Al2BiLaO6 [I4mm, No. 107] by RPA@r2SCAN (remark: doubtful: the cell and its end members may not have kept one structure) => energy of mixing from BiAlO3 and LaAlO3 in the P4mm structure 5.182 meV/atom